First-principles data

r2SCAN run on SiC (F-43m), F_i at the Si core of the Lomer edge dislocation, Burgers vector 1/2⟨110⟩, line along ⟨110⟩, glide plane (001), core structure: 5/7 ring, one defect per 12.3 Å of line (remark: the crystal between the cell's cores is strongly sheared) finished: nearest-neighbour distance of F in the bulk, charge state +1 = 1.52 Å, Löwdin charge of F in the bulk, charge state +1 = -0.26 e